Formula & System & Method & Remark & Log10 of the rate constant of crossing the barrier in s⁻¹ (from the adsorbed state, 25 °C) & Log10 of the rate constant of crossing the barrier in s⁻¹ (from the adsorbed state, 250 °C) & Log10 of the rate constant of crossing the barrier in s⁻¹ (from the adsorbed state, 600 °C) \\
\hline
α-cristobalite SiO2(101) at a single-silanol coverage of 4.9 groups/nm² & etch step (*O)2SiF2 + HCl(g) + NH3(g) → (*O)SiClF2 + *OH + NH3(g) (HCl breaking the Si-O back bond, with NH3 as the proton's relay; once the site has reacted with 1 HF), 1.63 nm² surface cell & transition-state theory on HSE06-D3(BJ)//r²SCAN+rVV10 with a CCSD(T) cluster correction & r2SCAN+rVV10 missed its lab check on barriers; a higher saddle may lie on the way; a proton is already shared or passed in the adsorbed state; the products lie above the transition state; the saddle covers only a later part of the step & -11.3 & -1.1 & 4.4 \\